Simulation summary

At the r2SCAN+rVV10 level, Mn on Al's site in Al4Sb3As (space group P-43m) (an ordered alloy) shows a distance from the Mn atom to its nearest neighbour, As (charge 0) of 2.49 Å, a displacement of the Mn atom from the lattice site (charge 0) of 0.14 Å, a distance from the Mn atom to its nearest neighbour, As (charge -1) of 2.52 Å and a displacement of the Mn atom from the lattice site (charge -1) of 0.10 Å.